Q: What does r²SCAN+rVV10 give for the reaction GaCl3(g) → GaCl2* + Cl* (dissociative adsorption; GaCl2 goes to the Al atom and Cl to the N atom) at two bonded surface atoms (bare Al and bare N) on pristine (11-20) facet of AlN (simulation box cross-sectional area: 1.07 nm2)?
A: The TS bond length of the new Ga-Al bond is 3.03 Å, the TS bond length of the new Cl-N bond is 2.02 Å, the saddle-point distance R(Ga···Cl) of the bond broken in the reaction is 3.16 Å and the lower limit of the transition-state imaginary vibrational frequency is 508 cm^-1.